Calculated properties

At the HSE level, cubic Lu₂O₃ shows an E_form of -3.68 eV/atom. Measurements on it find a formation enthalpy of -1878.2 kJ/mol (cubic, 298 K). At the HSE level, tapiolite-(Mn) (Ta₂MnO₆) shows an E_form of -2.77 eV/atom. According to r²SCAN, Rh₈CrK₇Rb₁₆Cl₄₈ (P1, #1) has an E_form of -1.69 eV/atom. At the r²SCAN level, Al₄Co₅Ge (P4/mmm, #123) shows an E_form of -0.41 eV/atom. At the r²SCAN+rVV10 level, NiAs-type ZrTe (P63/mmc) shows an E_form of -0.99 eV/atom. According to r²SCAN, BaO (F4̄3m, #216) has an E_form of -2.66 eV/atom. As measured, BaO (Fm-3m) has a formation enthalpy of -133 kcal/mol (291 K). According to r²SCAN, Sc2TiN3 (Immm) has an E_form of -2.09 eV/atom. At the r²SCAN level, WTmC₂ (Pnma, #62) shows an E_form of -0.45 eV/atom. At the r²SCAN level, Zr3P (P42/n) (no spin) shows an E_form of -0.94 eV/atom. According to r²SCAN+rVV10, Tb₁₀Si₃Sb₃ (P6̄2m, #189) has an E_form of -0.95 eV/atom. At the r²SCAN level, o-Zr₃N₄ shows an E_form of -1.81 eV/atom. At the r²SCAN level, Ga₂Zn₂O₅ (P6₃/mmc, #194) shows an E_form of -1.84 eV/atom. According to r²SCAN, Zr3TaN4 (R-3m) has an E_form of -1.71 eV/atom. At the r²SCAN+rVV10 level, Ga₁₄Li₃ (R3m, #160) shows an E_form of -0.16 eV/atom. According to r²SCAN, RuNb₄Ta₄ (I4/mmm, #139) has an E_form of -0.17 eV/atom. At the r²SCAN+U level, TlFeO3 (Pnma) shows an E_form of -1.26 eV/atom. At the r²SCAN level, La₃LiGe₃ (C2/m, #12) shows an E_form of -0.85 eV/atom. According to PBE0, Ta₂MgO₆ (Pbcn, #60) has an E_form of -2.99 eV/atom. According to r²SCAN, Na2Nb4O11 (Cc) has an E_form of -2.81 eV/atom. At the r²SCAN level, tetragonal Fe₂B (I4/mcm, #140) shows an E_form of -0.24 eV/atom. Experimentally, it has a formation enthalpy of -71.13 kJ/mol (298 K). According to r²SCAN+rVV10, ZnHg₂Te₂S (Cmc2₁, #36) has an E_form of -0.34 eV/atom. At the GGA-PBEsol level, PtY₂Ge (P2₁/m, #11) shows an E_form of -1.11 eV/atom. According to r²SCANh, VTi₇Zn₈N₁₆ (P1, #1) has an E_form of -1.05 eV/atom. According to r²SCAN+rVV10, InCuTeS (I2₁2₁2₁, #24) has an E_form of -0.44 eV/atom. According to r²SCAN+U, Ba₃Cr₄SbP₈O₃₂ (P1, #1) has an E_form of -2.57 eV/atom. At the r²SCAN+rVV10 level, ThTaB4 (Cmmm) (no spin) shows an E_form of -0.68 eV/atom. According to r²SCAN+U, U₇Ba₇O₂₄ (P1, #1) has an E_form of -3.47 eV/atom. At the r²SCAN+rVV10 level, SnRb₂O₂ (P1̄, #2) shows an E_form of -1.56 eV/atom. At the r²SCAN level, Pd₂LaLi₃ (P6/mmm, #191) shows an E_form of -0.43 eV/atom. At the r²SCAN level, Rh₁₅TiY₁₆ (Fm3̄m, #225) shows an E_form of -0.79 eV/atom. At the r²SCAN level, Hf2NiAl3 (R-3m) shows an E_form of -0.59 eV/atom. At the r²SCAN level, chalcopyrite GaAgS₂ shows an E_form of -0.63 eV/atom. In the lab, it shows a formation enthalpy of -302.8 kJ/mol (298 K, EMF).